Task: estimate the PET-OMat-S (machine-learned potential) result for In2Ga3AlSb6 (Pmm2).
Answer: ΔE_f -0.1 eV atom⁻¹

Q: What does DFT (r2SCAN) give for Pb3HgNbP4 (P-43m) (at 8 GPa)?
A: The electronic density of states near the Fermi level (within about 0.2 eV) is 0.376 states/eV per atom.

Q: What does DFT-PBE give for CdZn2O3 (P3m1)?
A: The ΔE_f is -1.2 eV atom⁻¹.

Q: What does DFT (LDA) give for Li3Mg (Fm-3m)?
A: The volume is 19 A^3/atom.

Task: estimate the DFT-PBEsol result for Ag2S (Cmcm) (-1.5% biaxial strain in the (001) plane).
Answer: calculated lowest direct band-gap energy E_dir 1.016 eV
Experiment gives unstrained Ag2S (α, P21/c) a band gap of 0.9 eV (bulk, approximate value).

Task: estimate the DFT (LDA) result for Zn3SSe2 (P3m1).
Answer: average electron effective mass 0.11 mₑ

Q: What does PBE+D3(BJ) give for MoSSe (P-6m2)?
A: The volume is 18 A^3/atom.

Task: estimate the vdW-DF-cx result for γ-GaSe (+3% biaxial strain in the (0001) plane).
Answer: lowest optical-branch frequency at the BZ center (negative for an imaginary mode) 56.82 1/cm

Task: estimate the DFT-PBE result for VNbSe4 (Cmmm).
Answer: electronic density of states near the Fermi level (within about 0.2 eV) 0.721 states/eV per atom, spin polarization around the Fermi energy 17.86 % and maximum site-projected spin moment 0.563 μ_B

Q: What does GFN1-xTB (tight binding) give for In4PAs3 (I-42m)?
A: The C44 is 21.08 GPa, the isotropic Poisson ratio (VRH) is 0.368, the empirically estimated Vickers hardness is 2.455 GPa, the longitudinal wave speed c_L in a polycrystal is 3.807 km/s, the polycrystalline shear wave velocity is 1.740 km/s and the Debye temperature Θ_D from the average sound velocity is 193.1 K.

Q: What does rSCAN give for ScGaN2 (R-3m)?
A: The calculated energy band gap is 1.9 eV.

Task: estimate the DFT (LDA) result for CrBC (P-6m2).
Answer: mass density 5.878 g/cm^3, mean NN distance 1.805 Å, unit-cell parameter a 2.716 Å, cell length c 3.307 Å and mean Cr-site bond distance (CN = 12) 2.279 Å